According to optB88-vdW, W substituting for Mo in Nb3MoRu (space group C2/c) (1 in 6) (remark: doubtful: it includes the strain energy of another functional's geometry) has a substitutional energy of 0.32 eV.

According to MS-B86bl, Se at the O position (Se_O) (site 2 of 2) in BeH2O2 (space group P2_12_12_1, orthorhombic) (substituted fraction x = 1/16) (remark: doubtful: it includes the strain energy of another functional's geometry) has a substitutional energy of 4.20 eV.

According to PET-MAD-S 1.6 (machine-learned potential), Bi at the Sb position (Bi_Sb) (next to 6 Te) in S3Sb4SeTe2 (space group Cm, monoclinic) (substituted fraction x = 1/12) (remark: doubtful: it includes the strain energy of another functional's geometry) has a substitutional energy of -0.26 eV.

According to LDA, Nb at the Ta position (Nb_Ta) in C4Ta2Ti3 (space group C2/m, monoclinic) (substituted fraction x = 1/6) (remark: doubtful: it includes the strain energy of another functional's geometry) has a substitutional energy of 0.09 eV.

According to r2SCAN+SOC, Yb substituting for Ca (site 1 of 2) in Ca2InGaN2 (space group P4mm) (1 in 8) (remark: doubtful: it includes the strain energy of another functional's geometry) has a substitutional energy of -0.89 eV.

At the LDA level, La substituting for Sc (14-fold site) in Sc3VRu4 (space group P4/mmm) (1 in 12) (remark: doubtful: it includes the strain energy of another functional's geometry) shows a substitutional energy of 1.87 eV.

At the PBEsol level, Si at the C position (Si_C) (next to 3 Ta and 3 Ti) in AlC2TaTi2 (space group P-3m1, trigonal) (substituted fraction x = 1/16) shows a substitutional energy of 3.86 eV.

At the PBEsol level, Ga at the Ge position (Ga_Ge) (4-fold site) in Ca2CuGe3Zn4 (space group C222, orthorhombic) (substituted fraction x = 1/9) shows a substitutional energy of 0.01 eV.

According to AM05, Sc at the Nb position (Sc_Nb) in A15 AuNb3 (substituted fraction x = 1/24) (remark: doubtful: it includes the strain energy of another functional's geometry) has a substitutional energy of -0.41 eV.

At the r2SCAN level, Bi substituting for Ti (site 2 of 2) in La4Ti3O12 (space group R-3) (1 in 6) (remark: doubtful: two programs disagree under PBEsol) shows a substitutional energy of 8.65 eV.

At the LDA level, vanadium at the Zn position in wurtzite zinc sulphide (substituted fraction x = 1/24) (remark: doubtful: it includes the strain energy of another functional's geometry) shows a substitutional energy of 1.67 eV.

At the r2SCAN+SOC level, Hf at the Ti position (Hf_Ti) (8-fold site) in hexagonal pentatitanium trisilicide (substituted fraction x = 1/30) shows a substitutional energy of 0.67 eV.

At the MACE-MPA-0 (machine-learned potential) level, Zn substituting for Au in LiAuP2 (space group C2/m) (1 in 12) shows a substitutional energy of 0.62 eV.

According to LDA, C at the N position (C_N) (next to 4 Ti and 2 Zr) in N4Ti3Zr (space group I4/mmm, tetragonal) (substituted fraction x = 1/16) (remark: doubtful: it includes the strain energy of another functional's geometry) has a substitutional energy of 2.51 eV.

At the PBEsol level, Ir at the Ge position (Ir_Ge) in GeO8Zr3 (space group I-42m, tetragonal) (substituted fraction x = 1/4) shows a substitutional energy of 5.46 eV.

At the SCAN+rVV10 level, Ge at the P position (Ge_P) (site 4 of 5) in Al2In4NP5 (space group Pm, monoclinic) (substituted fraction x = 1/10) (remark: doubtful: it includes the strain energy of another functional's geometry) shows a substitutional energy of 1.67 eV.

According to r2SCAN, Mo substituting for V in CaPd3V4O12 (space group Im-3) (1 in 8) has a substitutional energy of 1.47 eV.

According to r2SCAN+SOC, Re at the W position (Re_W) in TiW3 (space group R-3m, rhombohedral) (substituted fraction x = 1/24) has a substitutional energy of -0.63 eV.

According to PET-OMAD-S (machine-learned potential), Bi at the Mo position (Bi_Mo) in MoS8TiW2 (space group P3m1, trigonal) (substituted fraction x = 1/4) (remark: doubtful: it includes the strain energy of another functional's geometry) has a substitutional energy of 6.26 eV.

At the MACE-MPA-0 (machine-learned potential) level, Al at the Si position (Al_Si) (site 1 of 2) in Co4GeMo4Si3 (space group C2, monoclinic) (substituted fraction x = 1/9) shows a substitutional energy of 0.23 eV.

At the PBEsol level, Hf substituting for Ta in Ta3Ni (space group Pm-3n) (1 in 24) shows a substitutional energy of -0.07 eV.

According to LDA, I at the Te position (I_Te) in Be2SeTe (space group I-42d, tetragonal) (substituted fraction x = 1/16) (remark: doubtful: it includes the strain energy of another functional's geometry) has a substitutional energy of 1.20 eV.

At the r2SCAN level, Cr at the Si position (Cr_Si) in tetragonal silicon disulfide (substituted fraction x = 1/8) (remark: doubtful) shows a substitutional energy of 1.98 eV.

At the r2SCAN level, Cl at the B position (Cl_B) in NbB2 (niobium diboride) (space group P-3m1, trigonal) (substituted fraction x = 1/36) shows a substitutional energy of 8.53 eV.

According to HSE06, As substituting for Ge in GeSi4 (space group I41/a) (1 in 8) (remark: doubtful: it includes the strain energy of another functional's geometry) has a substitutional energy of 0.64 eV.

According to HSE06, Sb at the Ru position (Sb_Ru) (site 2 of 3) in Ca2O8Ru3 (space group P1, triclinic) (substituted fraction x = 1/6) (remark: doubtful: it includes the strain energy of another functional's geometry) has a substitutional energy of -1.73 eV.

At the PBEsol level, Rb substituting for K (site 2 of 2) in K2NaNbO4 (space group I-4) (1 in 10) shows a substitutional energy of -0.10 eV.

According to r2SCAN, Cu substituting for Ni in Zr3Ni (space group Cmcm) (1 in 6) has a substitutional energy of 0.71 eV.

According to HSE06, Bi at the Pb position (Bi_Pb) (site 1 of 3) in Pb4Se3Sn4Te5 (space group Cm, monoclinic) (substituted fraction x = 1/8) (remark: doubtful: it includes the strain energy of another functional's geometry) has a substitutional energy of 1.20 eV.

At the r2SCAN+rVV10 level, Pt at the Pd position (Pt_Pd) in MgPdSi2Sr (space group I-4m2, tetragonal) (substituted fraction x = 1/5) shows a substitutional energy of -0.49 eV.

According to r2SCAN, Lu at the La position (Lu_La) in lanthanum zirconate pyrochlore (substituted fraction x = 1/8) has a substitutional energy of 0.39 eV.

According to PBEsol, Na substituting for Sr (10-fold site) in Sr3V2O8 (space group R-3m) (1 in 6) has a substitutional energy of 5.22 eV.